According to DFT (PBEsol), RuIn3 [P42/mnm, no. 136] (+2.4% strain applied along the [110] axis) has an elastic strain energy of 5.079 meV/atom and a stress along the uniaxial loading direction (positive for tension) of 3.033 GPa.

At the optB88-vdW level, Ir4Bi4TeSe3 [R3] shows a softest optical mode frequency at q = 0 (negative if unstable) of 74.72 cm^-1.

At the DFT (PBEsol) level, Al4PAs3 [R3m, no. 160] (under biaxial strain of +2% in the (0001) plane, other dimensions fixed) shows an elastic strain energy of 9.769 meV/atom and a direction-averaged in-plane stress σip (positive for tension) of 3.425 GPa.

According to DFT (PBEsol), Ta4WN5 [P-6m2] has a density of states within about 0.2 eV of the Fermi energy of 0.244 states/eV per atom, a shear modulus (VRH average) of 232.0 GPa, a Hill-averaged Young's modulus of 575.8 GPa, a C11 of 670.2 GPa, a C12 of 196.7 GPa and a C13 of 202.8 GPa.

At the mBEEF level, Sn2GeSi5 [Pmm2, no. 25] shows a conduction-band effective mass of 0.29 m0.

At the MACE-MPA-0 (machine-learned potential) level, TaV3Si2C2 [P3m1, no. 156] shows a heat of formation of -0.52 eV atom⁻¹.

According to r2SCAN meta-GGA, Sc3In2GaN6 [P-3m1, no. 164] has a conduction-band effective mass of 0.66 m0.

At the DFT-LDA level, scandium oxyiodide [C2/m, no. 12] (remark: doubtful: it includes the strain energy of another functional's geometry) shows a heat of formation of -2.97 eV atom⁻¹.